ZnC4H4SeS3 [P1], at 2 GPa
functional: DFT (PBEsol)
largest Zn–ligand distance in the first coordination shell: 2.402 Å
change in cell volume: -9.291 %

Ag1 Pd1 Zn3 [C2/c], at 5 GPa
functional: DFT (r2SCAN)
largest Zn–ligand distance in the first coordination shell: 2.983 Å
change in cell volume: -3.741 %

SrZnO2 [Pnma], at 8 GPa
functional: hybrid DFT (HSE06)
largest Zn–ligand distance in the first coordination shell: 2.048 Å
change in cell volume: -7.309 %

Al1 Cu4 Zn1 [C2/m], -0.75% biaxial strain parallel to (100)
functional: DFT (PBEsol)
largest Zn–ligand distance in the first coordination shell: 2.646 Å
(100) out-of-plane strain: 0.748 %